First-principles data

r2SCAN+U gives HfTi5O6 in P-6 a magnetic moment per atom of 0.01 Bohr magnetons per atom.

r²SCAN gives germanium phosphide (GeP) in No. 166 a magnetic moment per atom of 0.00 Bohr magnetons per atom.

r2SCAN+rVV10 gives In2Ag2SeS3 in No. 5 a magnetic moment per atom of 0.00 Bohr magnetons per atom.

r²SCAN predicts that LiPr2FeO6 in P21/c (remark: 4f moments left out) has a magnetic moment per atom of 0.00 Bohr magnetons per atom.

Measurements on ZnO (P63mc) find a saturation moment per atom of 0.0045 μB (298 K, defect-induced magnetism, 480 nm thick film, maximum versus thickness; bulk is diamagnetic, SQUID magnetometry). HSE predicts that B3 zinc oxide has a magnetic moment per atom of 0.00 Bohr magnetons per atom.

r2SCAN+U predicts that TiWO5 in I4 has a magnetic moment per atom of 0.00 Bohr magnetons per atom.

MS2 predicts that TiAlYSrO6 in No. 7 has a magnetic moment per atom of 0.00 Bohr magnetons per atom.

r2SCAN+rVV10 gives Bi3Ir4Sb2S3 in No. 146 a magnetic moment per atom of 0.00 Bohr magnetons per atom.

r²SCAN gives NbCsO2F2 in No. 7 a magnetic moment per atom of 0.00 Bohr magnetons per atom.

r2SCAN+rVV10 predicts that Sr2BaAs in No. 166 has a magnetic moment per atom of 0.25 Bohr magnetons per atom.

r²SCAN predicts that Al5Nd3O12 garnet (remark: 4f moments left out) has a magnetic moment per atom of 0.00 Bohr magnetons per atom.

r²SCAN gives Al2CuCo4Nb5Ge3 in No. 119 a magnetic moment per atom of 0.00 Bohr magnetons per atom.

r2SCAN+rVV10 predicts that K3SbS3 in P213 has a magnetic moment per atom of 0.00 Bohr magnetons per atom.

r2SCAN+rVV10 predicts that RhIrSe3 in R-3 has a magnetic moment per atom of 0.00 Bohr magnetons per atom.

r2SCAN+rVV10 gives Sn5AlNa in No. 4 a magnetic moment per atom of 0.00 Bohr magnetons per atom.

r2SCAN+D4 predicts that Cu6AsSe in No. 99 has a magnetic moment per atom of 0.00 Bohr magnetons per atom.

r²SCAN gives InY4N3 in No. 194 a magnetic moment per atom of 0.00 Bohr magnetons per atom.

r²SCAN predicts that Na3C4S in No. 71 has a magnetic moment per atom of 0.00 Bohr magnetons per atom.

r²SCAN gives Re2IrB6 in P-62m a magnetic moment per atom of 0.00 Bohr magnetons per atom.

r2SCAN+rVV10 predicts that MgTeS3 in No. 173 has a magnetic moment per atom of 0.00 Bohr magnetons per atom.

r²SCAN gives AuCu3-type Sn3Y in No. 221 a magnetic moment per atom of 0.00 Bohr magnetons per atom.

r²SCAN gives Ga19Sb15P4 in No. 146 a magnetic moment per atom of 0.00 Bohr magnetons per atom.

r²SCAN gives Hf2MgN3 in No. 194 a magnetic moment per atom of 0.00 Bohr magnetons per atom.

HSE gives CuLi2NaH4 in No. 121 a magnetic moment per atom of 0.00 Bohr magnetons per atom.

r²SCAN predicts that TiZn2GeN4 in No. 82 has a magnetic moment per atom of 0.00 Bohr magnetons per atom.

r²SCAN predicts that WTaN2 in No. 194 has a magnetic moment per atom of 0.00 Bohr magnetons per atom.

r²SCAN gives CuPdGe in No. 189 a magnetic moment per atom of 0.00 Bohr magnetons per atom.

r²SCAN gives W5Pd2Si10Bi2 in No. 139 a magnetic moment per atom of 0.00 Bohr magnetons per atom.

r2SCAN+rVV10 predicts that neodymium oxyfluoride (NdOF) in No. 189 (remark: 4f moments left out) has a magnetic moment per atom of 0.00 Bohr magnetons per atom.

r²SCAN predicts that CuMgVO5H in No. 19 has a magnetic moment per atom of 0.11 Bohr magnetons per atom.

r²SCAN predicts that SnN2 in No. 187 has a magnetic moment per atom of 0.00 Bohr magnetons per atom.

r2SCAN+rVV10 predicts that Cd2SbI in No. 122 has a magnetic moment per atom of 0.00 Bohr magnetons per atom.